According to rev-vdW-DF2, Ca₃Cu₂O₄Cl₂ (#139) has an electronic DOS in a window of about ±0.4 eV centered on the Fermi energy of 0.144 states/eV per atom.
According to DFT (LDA), MnFeCoPt (#119) (remark: not the ground state) has an electronic DOS in a window of about ±0.2 eV centered on the Fermi energy of 1.483 states/eV per atom, a mean magnitude of the group velocity on the Fermi surface of 2.583 10⁵ m/s, a spin polarisation near the Fermi level of 32.25 % and a largest local spin magnetic moment μ_spin of 1.821 μB.